Simulation summary

Compound; Space group; System; Method; Surface formation energy [J/m^2]
Al2GeSiO7; Cm; (010) surface, 11.8 Å film; DFT (PBEsol); 1.75
lead telluride; P6₃/mmc, hexagonal; (010) surface, 15.5 Å film; r2SCAN meta-GGA; 0.29